First-principles data

crystal, system, method, remark, result
individual N atom on an uncovered GaAs(110) substrate, -, r²SCAN+rVV10, "the adatom is metastable, as it's lower once it enters or rearranges the surface", distance to the nearest As atom (at its lowest site) 1.80 Å; height above the clean surface's outermost atom (at its lowest site) 0.48 Å; Bader charge (at its lowest site) -1.15 e; magnitude of its Hirshfeld spin moment (at its lowest site) 0.58 μB
GaAs (F-43m) at a substitutional Sn doping level of 6.9×10²⁰ cm⁻³ (As-site dopant fraction x = 3.12%), "non-SOC calculation, ordered array of neutral impurities, host at its undoped r2SCAN lattice constants", r2SCAN, "the same calculation in HSE06 missed its lab check; the mass is rough, as the band is strongly mixed", optical effective mass of the holes 0.404 m_e; unscreened plasma energy 1.53 eV